First-principles data

DD-PBE0 on HSE06 geometries run on sapphire (alumina), interstitial cobalt, charge 0, spin 1/2, about C1 symmetry, nucleus: O with 4 Al at 1.89 to 2.00 Å, 2.37 Å from the atom with the most spin (remark: this charge is never the stable one) finished: isotropic hyperfine parameter a for ¹⁷O = -25.3 MHz, uniaxial hyperfine constant b of the oxygen-17 nucleus (A∥ = a + 2b) = -4.14 MHz, ¹⁷O C_Q = 1.72 MHz, atomic spin population (Voronoi partitioning) = 0.022 electrons
DD-PBE0 run on H_i defect in amorphous In-Al-Zn oxide, cation ratio In:Al:Zn = 3:1:2 (remark: a learned potential made the glass; not checked against measurements) finished: std. dev. among sites of the +1/-1 transition energy level (only hydride sites kept for q = -1) = 0.21 eV
HSE06-D3(BJ)//r²SCAN+rVV10 run on α-cristobalite SiO2(101) slab with 4.9 single Si–OH groups per square nanometer of surface, reaction O-SiH(NMe2)2* + OH → O-SiH(NMe2)(NMeCH2)* + H2O (hydrogen abstraction by a radical; following O-H* + SiH(NMe2)3 → O-SiH(NMe2)2* + HNMe2; the grafted Si is bonded to one O of the surface), periodic cell with a 1.63 nm² cross section (remark: not checked against measurements; an electron probably moves, or a bond changes, on adsorption; the surface has already gained unpaired spins) finished: initial-state adsorption energy ΔE_ads (negative if energetically favourable) = -1.59 eV
RPBE on r²SCAN geometries run on niobium disilicide (P6_222), substitutional chromium on the silicon site, chemical potentials bounded by the elemental phases or spontaneous vacancy formation, competing compounds not considered (remark: not checked against measurements) finished: dissolution energy of Cr from bulk Cr (Nb-rich) = 1.07 eV, dissolution energy of Cr from bulk Cr (Si-rich) = 1.86 eV
DFT-PBEsol run on hydroxylated monoclinic HfO2(-111), with 2.3 terminal OH and 2.3 bridging OH per nm², band of the Si-C stretch of CH2 bonded to C and Si (one mode per cell) at the reacting site after the step O-H* + Si(nPr)Cl3 → O-Si(nPr)Cl2* + HCl, 1.3 nm² cell (remark: not checked against measurements; the product may have lower forms) finished: infrared intensity per cell for polarization perpendicular to the surface = 20 km/mol
DD-PBE0 on HSE06 geometries run on cubic Y2O3 (Ia-3), Ti on Y's site, charge 0, spin 1/2, on the Y site with 6 O at a mean 2.28 Å, about S6 symmetry, nucleus: Y with 6 O at 2.25 to 2.32 Å, 3.46 Å from the atom with the most spin, mean of 6 alike finished: atomic spin population (Voronoi partitioning) = 0.001 electrons
r²SCAN on r²SCAN+rVV10 geometries run on hydroxylated (001) surface of anatase TiO2 with 4.7 terminal OH groups per nm², adsorbed product of the step O-H* + AlMe2(OiPr) → O-AlMe(OiPr)* + CH4, adsorption density 0.78 nm⁻² (remark: the real surface's full reconstruction is left out; the product may have lower forms) finished: adsorbate-induced vacuum level shift relative to the adsorbate-free surface = -0.25 eV
PBEsol ΔSCF on r²SCAN+rVV10 geometries run on Ru(0001)-p(2×2)-O (θ = 1/4, hcp sites), C atom (bonded to 2 H, C and Zn; C-C 1.52 Å, C-Zn 1.95 Å) of intact adsorbed ZnEt2, adsorption density 0.57 nm⁻² (remark: its lab check passed, but had no case like this; at best metastable, as a reacted form is lower) finished: C 1s core-level binding energy relative to E_F (calibrated against one experimental peak) = 283.30 eV